First-principles data

Task: estimate the PBE0-D3(BJ)/SMD//B3LYP-D4 with 12 explicit outer waters result for the ligand exchange [WO$_2$(OH)$_2$(H$_2$O)$_2$] + Cl⁻ + H⁺ ⇌ [WO$_2$Cl(OH)(H$_2$O)$_2$] + H$_2$O in water (remark: not checked against measurements, and ωB97M-V/SMD's mean absolute error on binding constants is 1.8 log units).
Answer: log K at 25 °C -2.9

Task: estimate the PBEsol + Boltzmann transport result for fcc Rh(100) with 4.3 × 10¹⁴ O atoms/cm², randomly deposited and annealed (mean of 2 samples, 116 Å² surface cell) (remark: the same calculation in r2SCAN missed its lab check; the samples are probably one ordered structure).
Answer: diffuse scattering fraction 1 - p (0 for specular scattering) 0.947 and thickness-normalised excess resistivity Δρ·d for one surface of a thick film 6.35 μΩ cm nm

Q: What does r2SCAN-D4//ωB97X-D3(BJ) give for the gas-phase dissociative electron attachment e⁻ + IrCp(CO)(NH3) → IrCp(CO)⁻ + NH3 (remark: not checked against measurements)?
A: The thermochemical threshold at 0 K is -0.18 eV.

Task: estimate the r2SCAN+rVV10 result for a 3-atom Cu cluster on TiN(111), with a full layer of O in the places of the next N (lowest form found, unreacted with the surface) (remark: this method missed its lab check; an idealized termination).
Answer: energy gain per atom on clustering of isolated adatoms (positive if clustering is favourable) 0.50 eV, dissociation energy for loss of one atom as an isolated adatom 1.46 eV, energy per metal atom referenced to the bulk phase of the metal 1.64 eV and average binding energy per atom of the supported cluster, free-atom reference (positive = bound) 2.49 eV

Task: estimate the scalar-relativistic MP2 result for the F–Cs pair (neutral atoms, isolated) (lowest electronic state found, relative to the separate atoms) (remark: not checked against measurements).
Answer: pair potential V(r) at r = 1.1 Å 46.07 eV, pair potential V(r) at r = 1.2 Å 27.18 eV, pair potential V(r) at r = 1.3 Å 15.68 eV, pair potential V(r) at r = 1.4 Å 8.506 eV, pair potential V(r) at r = 1.5 Å 3.837 eV and pair potential V(r) at r = 1.6 Å 0.676 eV

Task: estimate the r2SCAN+rVV10//rev-vdW-DF2 result for the dissociation of adsorbed CCCC into 2 adsorbed C2 on Si-terminated PtSi(011) (lattice parameters b < a < c) (remark: the same calculation in rev-vdW-DF2 missed its lab check).
Answer: energy barrier for the surface reaction from the adsorbed initial state 3.33 eV

Task: estimate the scalar-relativistic ωB97M-V result for the Cr–Mn pair (neutral atoms, isolated) (lowest electronic state found, classical scattering by the repulsive part of the potential, by centre-of-mass energy) (remark: not checked against measurements).
Answer: transport cross section at 100 eV 2.77 Å², transport cross section at 300 eV 1.76 Å², transport cross section at 1000 eV 0.988 Å² and transport cross section at 3000 eV 0.510 Å²

Task: estimate the ωB97M-V//r2SCAN+rVV10 result for the reaction AlH* + F* + H2(g) → AlH2* + HF(g) at a top Al atom (originally bonded to 3 O and 3 F) on fluorine-passivated α-Al$_2$O$_3$(0001) with 15.3 fluorine atoms per nm² (1.37 nm² cell) (remark: not checked against measurements).
Answer: ligand uptake energy (negative = exothermic) 2.12 eV

Q: What does r2SCAN + Boltzmann transport with a constant mean free path give for CaAu in Cmcm (r2SCAN structure, axes a < c < b) (remark: this method missed its lab check)?
A: The n$_H$(295 K) from the magnitude of the mean Hall coefficient is 11.2 ×10²² cm⁻³ and the Hall mobility μ$_H$ at 295 K per nanometer of mean free path is 0.397 cm2/V·s.

Q: What does transition-state theory on HSE06-D3(BJ)//r2SCAN+rVV10 with a ωB97M-V cluster correction give for the etch step (*O)3SiBr + HF(g) → (*O)3SiF + HBr(g) (HF replacing Br) on α-cristobalite SiO$_2$(101) surface with 4.9 single silanols/nm² (1.63 nm² cell) (remark: r2SCAN+rVV10 missed its lab check on barriers)?
A: The log₁₀[r(1 Torr, 25 °C)/s⁻¹] for reaction from the gas phase (r per free site) is -17.1, the log₁₀[r(1 Torr, 250 °C)/s⁻¹] for reaction from the gas phase (r per free site) is -8.7, the log₁₀[r(1 Torr, 600 °C)/s⁻¹] for reaction from the gas phase (r per free site) is -4.2, the log₁₀[k(25 °C)/s⁻¹] for reaction from the adsorbed complex is -15.0, the log₁₀[k(250 °C)/s⁻¹] for reaction from the adsorbed complex is -3.2 and the log₁₀[k(600 °C)/s⁻¹] for reaction from the adsorbed complex is 3.0.

Task: estimate the HSE06 on r2SCAN geometries result for an O atom (bonded to 2 In and 1 Zn; to 2 In, 1 Ga and 1 Zn without the defect; 2.94 Å from the defect) at an O vacancy (charge 0; the missing O was bonded to 1 In and 1 Ga; nearest metals In at 1.6 Å, Ga at 1.6 Å, In at 3.2 Å, Zn at 3.6 Å and Ga at 3.8 Å) in amorphous InGaZnO$_4$ with a low mass density of 4.75 g cm⁻³ (remark: such values missed their lab check; a learned potential made the glass).
Answer: oxygen-17 quadrupolar coupling C_Q 4.22 MHz

Q: What does scalar-relativistic PBE0 give for the Te–Re pair (neutral atoms, isolated) (lowest electronic state found, head-on collision, by centre-of-mass energy) (remark: not checked against measurements; lacks spin-orbit coupling, which matters here)?
A: The closest-approach distance at 1 eV is 1.995 Å, the closest-approach distance at 3 eV is 1.917 Å, the closest-approach distance at 10 eV is 1.755 Å, the closest-approach distance at 30 eV is 1.542 Å, the closest-approach distance at 100 eV is 1.263 Å and the closest-approach distance at 300 eV is 1.005 Å.

Q: What does r2SCAN give for B$_{\mathrm{C}}$–O$_{\mathrm{i}}$ in 4H-SiC (4H polytype, charge -1, Cs symmetry, atom: the defect's B, with 1 O and 3 Si as neighbours)?
A: The largest eigenvalue of the on-site force-constant matrix (all other atoms held fixed) is 37.4 eV/Å², the self-force constant along the middle principal axis with the rest of the lattice frozen is 28.5 eV/Å² and the lowest eigenvalue of the single-atom Hessian (all other atoms frozen) is 23.1 eV/Å².

Task: estimate the LDA on r2SCAN+rVV10 geometries result for a free-standing (111) slab of polar orthorhombic (Pca21) HfO$_2$ with 5 cation layers (polar axis c, with 4 × (O replaced by NH) on each face per 45 Å² cell) (remark: not checked against measurements; includes the effect of the field from its faces' net charge).
Answer: excess energy normalised to surface area, averaged over both sides, taking the crystal and free NH$_3$ and H$_2$O at 0 K as zero 3.133 J m⁻², energy measured from bulk monoclinic (P21/c) and reservoirs of free NH$_3$ and H$_2$O at 0 K 927.0 meV per cation and E(products) − E(reactants) per O replaced by NH when the bare slab reacts with NH$_3$ and liberates H$_2$O 1.026 eV

Task: estimate the BEEF-vdW on rescaled rev-vdW-DF2 geometries result for nitrogen in-diffusion at the stepped Ir(211) surface (1.4 N atoms/nm², from its most stable site on the surface to that up to 2.15 Å deep).
Answer: overall energy barrier without zero-point correction 2.32 eV

Q: What does r2SCAN+rVV10 give for (Ca, V) co-doped layered hexagonal AlN with 16.7% Ca and 8.33% V on the cation sites, layers held flat (stress-free, one quasi-random Al36Ca8V4N48 cell)?
A: The average AIM (Bader) charge of Al is 2.50 e, the average AIM (Bader) charge of Ca is 1.39 e, the average AIM (Bader) charge of V is 1.98 e and the average AIM (Bader) charge of N is -2.27 e.

Task: estimate the r2SCAN + a Boltzmann size-effect model result for Li$_2$PtIn in No. 216 ((110) top surface, current in that plane and perpendicular to [1-10], single crystal with fully diffuse surfaces) (remark: not checked against measurements; its bulk resistivity comes from a calculation that missed its lab check).
Answer: 295 K resistivity of a square nanowire, 5 nm × 5 nm cross-section 30.9 μΩ-cm, 295 K resistivity of a square nanowire, 10 nm × 10 nm cross-section 19.6 μΩ-cm and 295 K resistivity of a square nanowire, 20 nm × 20 nm cross-section 13.9 μΩ-cm

Q: What does r2SCAN+rVV10 give for a Cl atom (bonded to Hf, and to Cu of the surface; one of 3 alike) of intact adsorbed HfCl4 on clean Cu(111) (coverage 1.14 per nm²)?
A: The bond distance R(Cl–Hf) is 2.47 Å, the chlorine–copper bond distance to the surface is 2.43 Å and the height h above the top non-H atom of the adsorbate-free slab is 2.4 Å.

Q: What does RPA on r2SCAN's orbitals give for an excess K atom in non-crystalline Y$_2$O$_3$ (charge +1, mean over cells) (remark: not checked against measurements; a learned potential made the glass; from 1 of 2 cells)?
A: The r2SCAN-referenced change in the barrier to diffuse 10 Å away from the lowest site is 0.09 eV.

Task: estimate the r2SCAN result for a Ga atom (bonded to 4 O; 3.69 Å from the defect) at an O vacancy (charge +2; the missing O was bonded to 2 In and 2 Zn; nearest metals In at 2.0 Å, In at 2.2 Å, Zn at 2.7 Å, Zn at 3.2 Å and Zn at 3.7 Å) in amorphous InGaZnO_x (In/Ga/Zn molar ratio 1/3/2) (remark: not checked against measurements; a learned potential made the glass; without the cell's charged background, about 0.2 eV higher per unit of positive charge; with the core hole its sign may differ).
Answer: initial-state Ga 1s core-level binding energy shift relative to the Ga average in the defect-free film 0.23 eV and change in the atom's initial-state Ga 1s binding energy on introducing the defect 0.43 eV

Task: estimate the r2SCAN+rVV10 result for β-phase Si$_3$N$_4$(0001) with 6.0 nm⁻² OH and 6.0 nm⁻² NH, with 6.0 nm⁻² OH exchanged for Cl (1.50 nm² cell) (remark: from a provisional projection; the starting surface has a lower form).
Answer: mean Cl-Si ICOHP for added Cl bonded to 1 Si -7.52 eV and mean ICOBI per Cl–Si bond, added Cl with 1 Si neighbors 0.85

Task: estimate the B2GP-PLYP-D3(BJ)//ωB97X-D3(BJ) result for the gas-phase dissociative ionization e⁻ + AlMeI → AlMe⁺ + I + 2 e⁻ (remark: not checked against measurements).
Answer: thermochemical threshold at 0 K 9.89 eV

Task: estimate the LDA result for La,Ta-codoped polar orthorhombic HfO$_2$ (Pca2₁) with 3.12% La and 3.12% Ta on the cation sites (stress-free, one quasi-random Hf30LaTaO64 cell) (remark: not checked against measurements).
Answer: cell parameter a 5.194 Å, b-axis lattice parameter 4.997 Å and c-axis lattice parameter 5.015 Å

Q: What does scalar-relativistic CCSD(T) give for the Cs–Hg pair (neutral atoms, isolated) (lowest electronic state found, classical scattering by the repulsive part of the potential, by centre-of-mass energy) (remark: not checked against measurements)?
A: The transport cross section at 100 eV is 6.18 Å², the transport cross section at 300 eV is 4.02 Å², the transport cross section at 1000 eV is 2.35 Å² and the transport cross section at 3000 eV is 1.31 Å².